Simulation summary

## TiNiCu<sub>2</sub>, film, in (001) orientation,, about 10 Å thick ({001} on the underlying tetragonal axes), with Co for the outermost Cu
HSE06 results
calculated electronic band gap: 0.00 eV

## NbFeS5 (space group P21/m), sheet, 1 layer
HSEsol results
calculated electronic band gap: 0.00 eV

## RbMnO<sub>4</sub> (space group Pnma), (0 0 1) surface, 7.6 Å film
PBEsol results
calculated electronic band gap: 2.23 eV

## NiPdAl<sub>2</sub>Pb<sub>2</sub> (space group P-4m2)
LDA results
calculated electronic band gap: 0.00 eV

## Mg<sub>10</sub>Ag<sub>12</sub>CdPb (space group C2/m)
HSE06 results
calculated electronic band gap: 0.00 eV

## NpNi2Ge2 (space group I4/mmm)
HSE06 results
remark: not the ground state
calculated electronic band gap: 0.00 eV

## FePd<sub>2</sub>S<sub>2</sub> (space group Ibam)
r2SCAN results
calculated electronic band gap: 0.00 eV

## Pd<sub>6</sub>SnSb<sub>2</sub> (space group P-62m), (10-10) surface, 6.4 Å film
r2SCAN+SOC results
calculated electronic band gap: 0.00 eV

## ordered In<sub>0.4</sub>Ga<sub>0.4</sub>Al<sub>0.2</sub>As (space group I-4m2), (1 0 0) surface, 8.2 Å film
HSE12s+SOC results
calculated electronic band gap: 1.55 eV

## TiSi (space group Cmcm), (0 1 0) surface, 9.3 Å film
HSE12s results
calculated electronic band gap: 0.00 eV
experiment: bulk TiSi (Pnma): band gap = 0 eV (metallic, no gap)

## ordered Ga<sub>0.5</sub>Al<sub>0.5</sub>As<sub>0.5</sub>Sb<sub>0.5</sub> (space group Pmc2<sub>1</sub>), (0 1 0) surface, 7.2 Å film
HSE12s results
calculated electronic band gap: 1.07 eV

## AgPbSeF (space group P4/nmm), (1 0 1) surface, 11.2 Å film
optB88-vdW results
calculated electronic band gap: 1.07 eV

## La<sub>3</sub>PSe<sub>2</sub> (space group Immm), (0 0 1) surface, 12.8 Å film
PBEsol results
calculated electronic band gap: 0.00 eV

## Y<sub>3</sub>PtZn<sub>3</sub>Si<sub>2</sub> (space group P-62m), (10-10) surface, 17.6 Å film
r2SCAN results
calculated electronic band gap: 0.00 eV

## luzonite Al<sub>0.25</sub>Ga<sub>0.75</sub>As (space group P-43m)
r2SCAN results
calculated electronic band gap: 1.29 eV
experiment: Al0.25Ga0.75As (alloy, F-43m): band gap = 1.81 eV (film, 300 K, direct, reflectivity)

## ordered LaCsSe<sub>0.75</sub>S<sub>0.25</sub>Te (space group R3m)
MN15 results
calculated electronic band gap: 3.26 eV